DFT results

cubic Ti4N [Pm-3m] by PBEsol+SOC => computed band gap 0.00 eV
1T-VSe2, under uniaxial strain of +2% in the [0001] direction by HSE12s => largest spin moment on one atom 1.793 μB
tetragonal CaCd3Zn [I4mm] by r2SCAN => computed band gap 0.00 eV
cubic In4SbP3 [Pm-3m] by LAK => volume 23.8 Å³/atom